DFT results

Q³ α-cristobalite SiO2(101) surface (4.9 SiOH nm⁻²), band of the O-H stretch of weakly hydrogen-bonded OH bonded to Si (the higher in wavenumber of 2 such; 3 modes per cell) at the reacting site before the step O-H* + Hf(OMe)4 → O-Hf(OMe)3* + MeOH, slab model with a cell area of 1.6 nm²
functional: r2SCAN+rVV10
mean bond distance of the stretching bonds: 0.964 angstrom
longitudinal interatomic force constant (Cartesian IFC) of the bond: 48.9 eV/Å²
hydrogen-to-oxygen distance in the hydrogen bond: 2.55 angstrom

monoclinic hafnium dioxide (P21/c), Ti–Sr defect pair (Ti(Hf)–Sr(Hf)), charge -1, spin 1/2, about C1 symmetry, nucleus: Sr with 7 O at 2.27 to 2.55 Å, part of the defect, 4.45 Å from the atom with the most spin
functional: HSE
remark: this charge is never the stable one; the sign means little, as η is near 1
electric quadrupole coupling constant of strontium-87: 85.5 MHz
η_EFG: 0.99

non-crystalline In–Ga–Zn oxide with [In]:[Ga]:[Zn] = 2:3:1, H atom (neighbours In at 1.82 Å (which has 4 O), Ga at 1.85 Å (4 O); nearest O at 2.43 and 2.45 Å) at interstitial H (charge -1; as H on metal; nearest metals In at 1.8 Å, Ga at 1.9 Å, In at 2.5 Å, Zn at 2.6 Å and In at 3.2 Å)
functional: HSE06 on r2SCAN geometries
remark: such values missed their lab check, which had only other elements; a learned potential made the glass; usually not the lowest form at this charge
²H NMR quadrupolar coupling parameter C_Q: 0.058 MHz
quadrupolar asymmetry: 0.44

gas-phase formation of Re(NH2NH)Cl4 and HCl from ReCl5 and N2H4 by protonolysis
functional: PW6B95-D3(BJ)//ωB97X-D3(BJ)
remark: the same calculation in ωB97M-V missed its lab check on activation energies; strong spin-orbit coupling is left out
ΔH‡ (298 K, triplet path, vs. separated reactants): -43.2 kJ mol⁻¹

the gas-phase ligand exchange Pt(CH3)3Cp + SiH3N(CH3)2 → Pt(N(CH3)2)(CH3)2Cp + SiH3CH3
functional: ωB97X-D3(BJ)
Pt–C bond distance (reacting bond, first reactant): 2.05 angstrom
BO_Mayer(Pt–C) of the reacting bond in reactant 1: 0.94
net charge on the Pt atom in reactant 1 by Hirshfeld partitioning: 0.49 e
reacting Si-N bond distance in reactant 2: 1.72 angstrom
second-reactant Mayer bond order for the Si–N bond that undergoes reaction: 1.11
Si Hirshfeld charge (reactant 2): 0.34 e

aqueous-phase reaction of F⁻/NH4⁺ with the low-k OSG model cluster Si(CH3)2(OH)–OSi(OH)3 that breaks the Si–O bond, with 3 extra water molecules treated explicitly, 1 mol L⁻¹ preassembled etchant, via an associative pathway
functional: ωB97M-V/SMD//B3LYP-D4
remark: this method missed its lab check
G(reactant complex) − G(separated reactants) at 25 °C: 4.9 kJ mol⁻¹
first transition-state free energy referenced to the reactants at infinite separation (silicon–fluorine bond formation, 25 °C): 69.2 kJ mol⁻¹
ΔG(INT) vs. separated reactants (adduct, 25 °C): 49.3 kJ mol⁻¹
Gibbs free energy of TS2 (Si–O bond cleavage with H transfer) relative to the separated reactants at 25 °C: 67.1 kJ mol⁻¹
Gibbs energy ΔG of the post-reactive complex relative to the reactants at infinite separation (25 °C): 31.2 kJ mol⁻¹

m-zirconium oxide, Cu at the Zr position, total spin moment of 0 μB in the -1 charge state and 1 μB in the -2 charge state
functional: HSE
remark: the spin is unsure; such barriers missed their lab check, and real ones can be far lower
Eb,n (classical, CC diagram, q = -1 before capture): 1.71 eV
Marcus-theory energy barrier to electron capture, initial charge -1: 1.70 eV

SiH2I2(ads) on Mo3Si(110) with Si termination and a precoverage of 8.9 Si/nm², periodic surface cell of 1.35 square nanometres
functional: r2SCAN+rVV10//rev-vdW-DF2
remark: the same calculation in rev-vdW-DF2 missed its lab check on clean surfaces; an adsorbed state may be short-lived; it may split as it lands; it binds differently on the clean surface
ΔE_ads relative to the clean surface (positive = weaker adsorption): 1.32 eV

amorphous ternary oxide containing indium and gallium in a mole ratio of 2 to 1, O atom (bonded to 4 In; 3.15 Å from the defect) at interstitial H (charge +1; as a hydroxyl; nearest metals Ga at 2.6 Å, In at 2.7 Å, In at 2.8 Å, In at 2.8 Å and Ga at 3.1 Å)
functional: LAK on r2SCAN geometries
remark: such values missed their lab check; a learned potential made the glass
¹⁷O quadrupolar coupling constant C_Q: 2.46 MHz

amorphous ternary oxide containing indium and zinc in a mole ratio of 1 to 2, pristine
functional: LAK on r2SCAN geometries
remark: such values missed their lab check; a learned potential made the glass
average magnitude of the ¹⁷O quadrupole coupling constant C_Q (mean of 7 melt-quenched structures): 2.40 MHz
lowest per-sample mean magnitude of the ¹⁷O nuclear quadrupole coupling constant C_Q across 7 quenched samples: 2.11 MHz
largest site-averaged ¹⁷O C_Q magnitude among 7 quenched models: 2.57 MHz
1σ scatter of the mean quadrupole coupling constant magnitude C_Q of ¹⁷O over 7 quenched samples: 0.15 MHz
mean size of the quadrupole coupling C_Q of ⁶⁷Zn, mean over 7 quenched samples: 20.7 MHz
lowest average absolute ⁶⁷Zn quadrupole coupling constant C_Q of 7 quenched models: 19.6 MHz

polar orthorhombic (Pca21) HfO2 with Y on 12.5% of the cation sites and compensating vacancies on 3.12% of the O sites, (001) film at +2% biaxial strain, one quasi-random Hf28Y4O62 cell, uniform polarization reversal with oxygen crossing the cation planes, through Pbcm
functional: LDA
remark: not checked against measurements
ferroelectric switching barrier: 177.3 meV per formula unit
ΔE between final and initial polarization states, E_final − E_initial, with dopants kept on their original sites: 20.0 meV per formula unit
spontaneous polarisation along c, taken as half the switched charge: 69.1 μC cm⁻²

Sn interstitial in a-Si4O5N2, averaged over cells with only the lowest-energy site of each counted
functional: PBEsol on r2SCAN geometries
remark: not checked against measurements; a learned potential made the glass; charge or spin leaves the guest in some cells
(2+/+) thermodynamic transition level above the valence band edge: 1.54 eV
(+/0) thermodynamic transition level above the valence band edge: 1.68 eV